DFT results

1. GaCuAg₂F₆ in C2/m, monoclinic: PBEsol (remark: doubtful) static dielectric constant 8.1
2. ordered NiSn₁.₂₅Ge₀.₇₅ in P-43m, cubic, uniaxial strain ε = +2.4% along [001]: HSE06 lowest q = 0 optical phonon frequency ν_opt (minus sign if imaginary) 51.60 cm⁻¹
3. Zn₂NiCoZr₂Sc₂ in I4mm, tetragonal: HSE06 average volume per atom 17.2 Å^3/atom
4. In₂Sr₃O₅Se in P4/mmm, tetragonal: SevenNet-0 (machine-learned potential) c44 6.97 GPa, Poisson's ratio (Voigt–Reuss–Hill average) 0.401, speed of sound (longitudinal, polycrystalline) 4.088 km s⁻¹, polycrystalline transverse sound velocity 1.665 km s⁻¹, Debye temperature from elastic constants 213.8 K
5. PtSeTe in P-3m1, trigonal, uniaxial strain ε = -2.25% along [1-100]: r²SCAN+D3(BJ) average volume per atom 22.4 Å^3/atom
6. GaIn₂AsP₂ in I-4m2, tetragonal: r2SCAN (remark: without LO-TO splitting) highest Γ-point phonon frequency 335 cm⁻¹
7. Al₃GaIn₂Sb₆ in P3m1, trigonal: r2SCAN (remark: doubtful: the gap is so narrow that the bands may be inverted) hole conductivity effective mass (directional harmonic mean) 0.120 m_0
8. ordered MgS₀.₂₅Se₀.₇₅ in Pm-3m, cubic, +1.6% strain along [110], no Poisson relaxation: HSE06 computed minimum direct energy gap 2.673 eV
9. calcium fluoride (CaF₂) in Fm-3m, cubic, shear strain of +3.38% between the [110] and [001] directions: AM05 elastic strain energy 1.579 meV atom⁻¹, shear stress 1.121 GPa
10. CaSrAgGa in F-43m: PBEsol+SOC near-Fermi-level density of states (DOS, window half-width ≈ 0.2 eV) 0.750 states/eV per atom, mean Fermi velocity ⟨vF⟩ 4.990 10⁵ m/s
11. In6AsSb5 in Pmm2: HSE06 computed Eg 0.17 eV
12. chalcopyrite Ga₀.₅Al₀.₅As: mBJ computed minimum direct energy gap 2.168 eV